compound  case  theory  remark  ΔE w.r.t. AbBcBbA BcCaCcB stacking [meV per unit cell]  interlayer gap Δz between the interfacial atomic planes [Å]
parallel bilayer of WSi2N4 in AbBcBbA AbBcBbA stacking  under -4% biaxial strain, stacking listed bottom to top, anions in uppercase  rev-vdW-DF2  not checked against measurements  44.91  3.388